According to harmonic transition-state theory on RPBE//rev-vdW-DF2, the reaction Mo(N(CH3)2)4* → Mo(N(CH3)2)3* + N(CH3)2* on Mo(110) precovered with 4.6 O per nm² (lateral cell area: 1.75 nm²) (remark: the barrier may be too high, as the path starts above the reactants' lowest state; the saddle has no imaginary mode on a rigid slab; may be too fast, as any rise to the separated fragments isn't counted) has a base-10 logarithm of the forward reaction rate constant in s⁻¹ at 200 °C of 7.7, a base-10 logarithm of the forward reaction rate constant in s⁻¹ at 300 °C of 8.6, a base-10 logarithm of the forward reaction rate constant in s⁻¹ at 400 °C of 9.1 and a common logarithm of the reaction probability per surface collision from the gas phase at 300 °C, layer blocking not included of -13.9.
At the harmonic transition-state theory on r2SCAN+rVV10//rev-vdW-DF2 level, the surface reaction CH2CHCH_ads → CH2CHC_ads + H_ads on single-crystal Rh(111) (remark: the same calculation in rev-vdW-DF2 missed its lab check on barriers; the slab's lower magnetic state isn't used) shows a base-10 logarithm of the forward reaction rate constant in s⁻¹ at 200 °C of 10.9, a base-10 logarithm of the forward reaction rate constant in s⁻¹ at 300 °C of 11.3, a base-10 logarithm of the forward reaction rate constant in s⁻¹ at 400 °C of 11.5 and a log10 of the backward rate constant in site⁻¹ s⁻¹ at 300 °C and unit coverages of 8.1.
At the harmonic transition-state theory on RPBE//rev-vdW-DF2 level, the surface reaction CH3CH2I_ads → CH3CHI_ads + H_ads on single-crystal Ru(0001) (remark: only an estimate, as no saddle converged; further bonds break past the saddle) shows a base-10 logarithm of the forward reaction rate constant in s⁻¹ at 200 °C of -4.0, a base-10 logarithm of the forward reaction rate constant in s⁻¹ at 300 °C of -1.1, a base-10 logarithm of the forward reaction rate constant in s⁻¹ at 400 °C of 1.0 and a log10 of the reaction probability per gas-surface collision at 300 °C of -13.7.
According to harmonic transition-state theory on rev-vdW-DF2, the reaction BH3* + F* → BH2* + HF* on Ir(211) (remark: this method missed its lab check on barriers; an earlier saddle may be higher) has a log10 of the forward rate constant in site⁻¹ s⁻¹ at 200 °C and unit coverages of 7.0, a log10 of the forward rate constant in site⁻¹ s⁻¹ at 300 °C and unit coverages of 8.2, a log10 of the forward rate constant in site⁻¹ s⁻¹ at 400 °C and unit coverages of 9.0 and a log10 of the backward rate constant in site⁻¹ s⁻¹ at 300 °C and unit coverages of 7.8.